Simulation summary

When a (100)-oriented SrAg$_4$ surface (I4/mmm) (film 6.4 angstroms in thickness) is calculated with HSE06, the workfunction is 3.47 eV.
When a (100)-oriented Ir$_4$Pt$_5$ surface (I4/mmm) (film 4.1 angstroms in thickness) is calculated with PBEsol, the workfunction is 5.36 eV.
We ran r²SCAN on a (10$\bar{1}$0)-oriented ZrTaAlC surface (P6$_3$mc) (film 10.9 angstroms in thickness) and found that its workfunction is 3.98 eV.
We ran r²SCAN on a (010)-oriented Sr$_2$PdAg surface (P2$_1$/m) (film 9.2 angstroms in thickness) and found that its workfunction is 2.64 eV.
When a (11$\bar{2}$0)-oriented ordered Hf$_{0.5}$Zr$_{0.5}$As$_{0.5}$P$_{0.5}$ surface (P$\bar{3}$m1) (film 3.7 angstroms in thickness) is calculated with r²SCAN, the workfunction is 4.67 eV.
When a 2D form of Ca$_2$FeO$_3$Br (P4/nmm) (2 ML) is calculated with r2SCAN+rVV10 (remark: not the ground state), the workfunction is 4.83 eV.
We ran PBEsol on a (110)-oriented YbGa surface (Pm$\bar{3}$m) (film 7.5 angstroms in thickness) and found that its workfunction is 3.64 eV.
We ran optB86b-vdW on a (110)-oriented HfZrBi surface (I4mm) (film 13.2 angstroms in thickness) and found that its workfunction is 3.98 eV.
When a (10$\bar{1}$0)-oriented RhGe$_4$ surface (P3$_1$21) (film 14.3 angstroms in thickness) is calculated with HISS, the workfunction is 4.56 eV.
When a (0001)-oriented Ti$_6$Bi$_2$N surface (P$\bar{3}$m1) (film 19.2 angstroms in thickness) is calculated with r2SCAN+rVV10+SOC, the workfunction is 4.02 eV.
We ran r²SCAN on a (100)-oriented SrAuP surface (I4$_1$md) (film 10.7 angstroms in thickness) and found that its workfunction is 3.24 eV.
When the (0001) surface of Y2Pt6P (R-3m) (5.7 Å film) is calculated with HSE06 (remark: doubtful), the workfunction is 4.94 eV.